DFT results

When AlB2 (P6/mmm) is calculated with optPBE-vdW, the density of states within about 0.4 eV of the Fermi level is 0.128 states/eV per atom.